Computed values

the ring-opening step cyclo[C(O)CCCHCHCH]* -> CCCHCHCHCO* on the Ir(100) surface was studied in optB88-vdW//rev-vdW-DF2 (remark: not checked against measurements), where its reaction energy (each species adsorbed separately) equals -0.56 eV.